Crystal  Symmetry  Case  Theory  Result
TiCl2  R3m  sheet, 4 layers  HSE06+D3(BJ)  theoretical E_gap 1.3 eV
orthorhombic Mo5RuIrAl  No. 25  -  r2SCAN+SOC  DOS within ~0.4 eV of E_F 0.590 states/eV per atom
(110) tetragonal CuBO2 surface  No. 122  thickness t = 9.1 Å  DFT (PBEsol)  ionisation energy 5.1 eV
(101) tetragonal Rh3Si surface  No. 140  thickness t = 4.3 Å  r2SCAN+SOC  work function Φ 4.9 eV